Simulation summary

Al$_{2}$MgGeN$_{4}$ (space group I$\bar{4}$2m) was studied in first-order quasi-harmonic phonons in HSE06 (with r2SCAN's k-mesh correction), where its HSE06 volume at 300 K including vibrational effects equals 11.10 A^3/atom and its absolute ratio of negative- to positive-Grüneisen mode contributions to thermal expansion at 300 K (HSE06) equals 2 %.
Ga2TeS2 (space group I41md) was studied in first-order quasi-harmonic phonons in HSE06 (with r2SCAN's k-mesh correction), where its HSE06 volume at 300 K including vibrational effects equals 26.66 A^3/atom and its absolute ratio of negative- to positive-Grüneisen mode contributions to thermal expansion at 300 K (HSE06) equals 3 %.
Within hybrid HSE06, at 300 K with vibrations, ZrAl$_{4}$C$_{4}$ (zirconium aluminum carbide) (space group P$\bar{3}$m1) is found to have a HSE06 volume at 300 K including vibrational effects of 11.87 A^3/atom.